DFT results

With G0W0 from r²SCAN, we obtain for YSc3O6 (P21/m) (start: r²SCAN) a minimum direct band gap E_g (G0W0 on r2SCAN) of 4.91 eV and a lowest direct bandgap relative to the fundamental bandgap (one-shot GW from r2SCAN) of 0.00 eV.
Calculations on orthorhombic TaTiSbO6 (Pna21) (start: r²SCAN) with G0W0 from r²SCAN yield a minimum direct band gap E_g (G0W0 on r2SCAN) of 3.94 eV and a lowest direct bandgap relative to the fundamental bandgap (one-shot GW from r2SCAN) of 0.12 eV.
Calculations on Ruddlesden-Popper ZrBa2O4 (start: r²SCAN) with G0W0 from r²SCAN yield a minimum direct band gap E_g (G0W0 on r2SCAN) of 5.37 eV and a lowest direct bandgap relative to the fundamental bandgap (one-shot GW from r2SCAN) of 0.18 eV.
With G0W0 from r²SCAN, we obtain for orthorhombic PdK2O2 (Immm) a minimum direct band gap E_g (G0W0 on r2SCAN) of 3.91 eV and a lowest direct bandgap relative to the fundamental bandgap (one-shot GW from r2SCAN) of 0.22 eV.